{"compound": "MnAgBr3", "space_group": "C2/m", "system": "neutral v_{Ag}, 30-atom cell, from the pure elements", "method": "DFT (r2SCAN)", "remark": "doubtful: it includes the strain energy of another functional's geometry", "ΔE_f [eV]": 0.6}
{"compound": "CoIr3(11-20)", "space_group": "P-6m2", "system": "4.0 Å film", "method": "optB88-vdW", "theoretical band gap [eV]": 0.0}
{"compound": "In", "space_group": "P6_3/m", "method": "DFT (r2SCAN)", "average DOS within approximately ±0.4 eV of the Fermi level [states/eV per atom]": 0.449}
{"compound": "Al3Ir2", "space_group": "P-3m1", "system": "neutral Al_{Ir}, 45-atom cell", "method": "hybrid DFT (HSE06)", "average DOS within approximately ±0.4 eV of the Fermi level [states/eV per atom]": 0.391}